DFT results

- wurtzite AlN (P63mc), Sc on Al's site next to Si on Al's site, charge -1: DFT (r2SCAN) (remark: such values missed their lab check, which had only other elements) initial-state Al 2p BE shift vs. pristine bulk (one atom, 2.4 Å from defect center) -0.64 eV, initial-state Al 2p BE shift vs. pristine bulk (one atom, 2.7 Å from defect center) -0.29 eV, initial-state Al 2p BE shift vs. pristine bulk (one atom, 2.8 Å from defect center) -0.46 eV, initial-state Al 2p BE shift vs. pristine bulk (one atom, 3.3 Å from defect center) -0.45 eV, initial-state Al 2p BE shift vs. pristine bulk (one atom at 3.4 Å from the defect center, lower-valued of 2 distinct environments there) -0.52 eV, initial-state Al 2p core-level shift (CLS, binding-energy scale) from pristine bulk for one atom in the shell 3.4 Å from the defect center, higher in value of the shell's 2 site classes -0.26 eV